The (010) surface plane of orthorhombic Sn8AuPd (#21) (11.5 Å film) was studied in vdW-DF-cx, where its work function equals 3.97 eV.
Within GGA-PBEsol, the (100) surface plane of tetragonal ThGeTe (#139) (8.3 Å film) (remark: doubtful) is found to have a density of states within about 0.2 eV of the Fermi level of 0.343 states/eV per atom.
tetragonal TiHf2N3 (#139) was studied in PET-OMat-S (machine-learned potential), where its volume equals 11.1 Å³ per atom.
Li_i× in zinc-blende BeSe (54-atom cell, Se-rich) was studied in r²SCAN+rVV10 (remark: doubtful: it includes the strain energy of another functional's geometry), where its formation energy equals 1.55 eV.
A 2D sheet of monoclinic PtSnSe4 (#12) (2 layers) was studied in PBE+D3(BJ), where its mean distance to the nearest neighbour equals 2.560 Å, its height between the outermost atoms equals 8.541 Å and its mean spacing of the layers equals 5.503 Å.
A neutral O vacancy (next to 2 Al and 1 Ta) in AlTaO4 (Pbcn) (48-atom cell) was studied in r²SCAN, where its calculated widest gap near the Fermi level equals 2.573 eV and its calculated gap between filled and empty levels equals 1.164 eV.
A 2D sheet of Bi2Te3-type In2Te3 (2 layers) was studied in PBE+D3(BJ), where its cleavage energy equals 0.52 J/m².
A sheet of NbS2Br2 (P-1) (2 layers) was studied in r²SCAN+D3(BJ), where its cleavage energy equals 0.26 J/m².
Within HSE06@PBE, the (10-10) surface of wurtzite GaN (P63mc) (11.0 Å film) is found to have an ionization potential of 6.54 eV. Measurements on GaN (P63mc) find an ionisation energy of 7.5 eV (p-type; sum of electron affinity and band gap).
A 2D sheet of rhombohedral MoNb3S8 (#160) (2 layers) was studied in PBE+D3(BJ), where its mean distance to the nearest neighbour equals 2.435 Å, its height between the outermost atoms equals 9.083 Å and its mean spacing of the layers equals 5.906 Å.
O_F in cubic CuCs2F6 (#225) (16.7% O) was studied in r²SCAN (remark: doubtful), where its density of states within about 0.4 eV of the Fermi level equals 0.521 states/eV per atom and its spin polarisation near the Fermi level equals 22.46 %.
K2ReI4Cl2 (I4/mmm) was studied in HSE, where its net magnetic moment equals 0.33 μB per atom.